Computed values

NiTi [I4/mmm] | SevenNet-l3i5 (machine-learned potential) | formation energy per atom -0.40 eV atom⁻¹; vs experiment: NiTi (CsCl type, Pm-3m): formation enthalpy = -15.9 kcal/mol (298 K)
TaV<sub>2</sub>Ir<sub>3</sub>Rh<sub>3</sub>Co<sub>3</sub> [P-1] | PBEsol | formation energy per atom -0.40 eV atom⁻¹
Sc<sub>2</sub>Se<sub>2</sub>Te [Immm] | TM (remark: doubtful: it includes the strain energy of another functional's geometry) | formation energy per atom -1.57 eV atom⁻¹
zirconium tungstate (ZrW<sub>2</sub>O<sub>8</sub>) [C2/c] | r2SCAN | formation energy per atom -2.68 eV atom⁻¹
Au<sub>3</sub>Ag<sub>8</sub> [C2/m] | r2SCAN | formation energy per atom -0.06 eV atom⁻¹
Pd3CuZn [Cmcm] | TM (remark: doubtful: it includes the strain energy of another functional's geometry) | formation energy per atom -0.32 eV atom⁻¹
NbV3As4Te4 [C2] | PET-OMat-S (machine-learned potential) | formation energy per atom -0.36 eV atom⁻¹
Ga<sub>3</sub>PAsSb [Cm] | PET-MAD-S 1.6 (machine-learned potential) | formation energy per atom -0.34 eV atom⁻¹
Ta3NbC [C2/m] | vdW-DF3-opt2 (remark: doubtful: it includes the strain energy of another functional's geometry) | formation energy per atom -0.31 eV atom⁻¹
ordered Cd<sub>0.75</sub>Hg<sub>0.25</sub>Se<sub>0.75</sub>S<sub>0.25</sub> [Amm2] | vdW-DF3-opt1 (remark: doubtful: it includes the strain energy of another functional's geometry) | formation energy per atom -0.50 eV atom⁻¹
CaSn<sub>3</sub>Se<sub>4</sub> [Pm-3m] | vdW-DF3-opt2 | formation energy per atom -0.91 eV atom⁻¹
PoSe<sub>3</sub> [Im-3m] | PBEsol | formation energy per atom 0.09 eV atom⁻¹
Sn<sub>3</sub>S<sub>2</sub>SeTe<sub>3</sub> [R3] | HSE06+D3(BJ) (remark: doubtful: it includes the strain energy of another functional's geometry) | formation energy per atom -0.26 eV atom⁻¹
Ba<sub>2</sub>Sc<sub>2</sub>CuAgSe<sub>6</sub> [Pm] | HSE06 | formation energy per atom -1.68 eV atom⁻¹
NaIBr<sub>3</sub> [P-1] | PET-OMat-S (machine-learned potential) | formation energy per atom -0.82 eV atom⁻¹
Sn<sub>2</sub>La<sub>3</sub>BiPb<sub>2</sub>O<sub>12</sub> [R3] | WC (remark: doubtful: it includes the strain energy of another functional's geometry) | formation energy per atom -2.16 eV atom⁻¹